α-quartz SiO2 (space group P3_221, trigonal), F at an interstitial site (F_i), total spin moment of 0 μB in the +1 charge state and 1 μB in the 0 charge state, with a metastable structure in the 0 charge state
functional: HISS
remark: the same atoms are lower as another defect; a lower electronic state was found; such barriers missed their lab check, and real ones can be far lower
activation barrier for capture of an electron at charge +1, Marcus model: 0.58 eV
classical barrier for hole capture at charge state 0 (configuration-coordinate diagram): 0.28 eV
Marcus barrier height for hole trapping at the defect with charge 0: 0.34 eV

diamond cubic Si (space group Fd-3m, cubic), Pt substitutional neighboring F at an interstitial site (Pt_Si–F_i), total spin moment of 1 μB in the 0 charge state and 0 μB in the -1 charge state, with a metastable structure in the 0 charge state
functional: r2SCAN
remark: such barriers missed their lab check, and real ones can be far lower
activation barrier for capture of an electron at charge 0, Marcus model: 0.25 eV
Marcus barrier height for hole trapping at the defect with charge -1: 0.14 eV

4H-SiC (space group P6_3mc, hexagonal), C vacancy defect neighboring H at an interstitial site (Vac_C–H_i), h configuration on the C sublattice, M(q = +2) = 1 μ_B, M(q = +1) = 0 μ_B, with the q = +1 state metastable
functional: HSE06
remark: one charge is never the lowest (negative U); other motions may carry the capture; such barriers missed their lab check, and real ones can be far lower
activation barrier for capture of an electron at charge +2, Marcus model: 0.99 eV